Within DFT-PBEsol, VMoP2 (space group P-3m1) is found to have a DOS within ~0.2 eV of EF of 0.438 states/eV per atom, a ⟨vF⟩ of 3.992 10⁵ m/s, a Hill shear modulus of 151.7 GPa, a Young's modulus (Voigt–Reuss–Hill average) of 368.0 GPa, an elastic modulus C11 of 327.0 GPa and an elastic modulus C12 of 109.0 GPa.

Within MS-B86bl, hexagonal pentatitanium trisilicide is found to have a DOS within ~0.4 eV of EF of 0.650 states/eV per atom.

Within DFT-PBEsol, a (100)-oriented surface of Ca2SnS4 (space group Pbam) (7.0 Å film) is found to have a surface formation energy of 0.89 J/m2.

VMnCoSi (space group F-43m) was studied in PET-OMat-S (machine-learned potential) (remark: without LO-TO splitting), where its maximum zone-center phonon frequency (no LO-TO splitting) equals 331 1/cm.

Within DFT-PBEsol, a (100)-oriented surface of Pd5Zn2Si (space group Pbam) (8.1 Å film) is found to have a surface formation energy of 1.63 J/m2.

A (110)-oriented surface of Ta2WMo (space group P4/mmm) (4.5 Å film) was studied in DFT-PBEsol, where its DOS within ~0.2 eV of EF equals 1.271 states/eV per atom.

Within DFT-HSE06, Hg_Au in fischesserite (Ag3AuSe2) (1 in 4) is found to have a calculated E_LUMO − E_HOMO of 0.000 eV.

Within DFT-PBEsol, a (11-20)-oriented surface of W2RuIr4Cu (space group P3m1) (6.8 Å film) is found to have a surface formation energy of 3.37 J/m2.

Within DFT-PBEsol, SrRhCoSi2 (space group I-4m2) is found to have a cell volume per atom of 16.7 A^3/atom.

LaZr7Si4 (space group Immm) (close pair) was studied in DFT-r2SCAN, where its shortest La–La distance equals 2.926 Å.

The (100) surface of Au2CuSn3 (space group C2/m) (19.5 Å film) was studied in DFT-PBEsol, where its calculated VBM–CBM gap equals 0.00 eV.

Ta substituting for Zn in ilmenite-type ZnGeO3 (space group R-3) (1 in 8) was studied in DFT-HSE06 (remark: doubtful: it includes the strain energy of another functional's geometry), where its substitution energy equals 1.86 eV.

Within WC, Mo_i^{0} in MoPt2Si3 (space group Pmc21) (24-atom cell) is found to have a DOS within ~0.4 eV of EF of 0.311 states/eV per atom.

A (10-10)-oriented surface of Ca3PdGa3Ge2 (space group P-62m) (6.0 Å film) was studied in DFT-HSE06, where its DOS within ~0.2 eV of EF equals 0.592 states/eV per atom.

Co_Ru^{0} in TaNbRu4Co2 (space group P4/mmm) (32-atom cell) was studied in DFT-r2SCAN, where its DOS within ~0.4 eV of EF equals 1.014 states/eV per atom.

Within rVV10, V_Zr^{0} in ZrPt5As (space group P4/mmm) (28-atom cell) is found to have a DOS within ~0.4 eV of EF of 0.293 states/eV per atom.

Cu2SiSSe2 (space group Cmc21) was studied in DFT-HSE06, where its calculated widest band gap in the vicinity of the Fermi level equals 1.918 eV and its calculated E_LUMO − E_HOMO equals 1.918 eV.

BaLaCuS3 (space group P21/m) was studied in DFT-r2SCAN, where its CBM effective mass equals 0.60 m₀.

A (110)-oriented surface of Ag2SnTe3 (space group Cmc21) (13.5 Å film) was studied in DFT-r2SCAN, where its CBM depth below vacuum equals 4.39 eV.

Within r2SCAN+rVV10, Sc3AsS2 (space group Immm) is found to have a DOS within ~0.4 eV of EF of 0.439 states/eV per atom.

A (010)-oriented surface of Be2ZnTe3 (space group Cc) (6.1 Å film) was studied in HISS+SOC, where its calculated VBM–CBM gap equals 2.32 eV.

Mo_Hf^{0} (site 3 of 3) in Hf3MoC2Si2 (space group P3m1) (32-atom cell) was studied in r2SCAN+SOC, where its DOS within ~0.4 eV of EF equals 0.333 states/eV per atom.

Within vdW-DF-C09, Ba2RuFeO6 (space group Fm-3m) (remark: not the ground state) is found to have a DOS within ~0.4 eV of EF of 0.571 states/eV per atom, an electron spin polarization in an energy window around EF of 40.94 % and a maximum atom-resolved spin moment of 3.522 Bohr magnetons.

Within SevenNet-l3i5+D3(BJ) (machine-learned potential), C_O (site 1 of 4) in magnesium orthosilicate (space group Cmc21) (1 in 24) is found to have a substitution energy of 8.11 eV.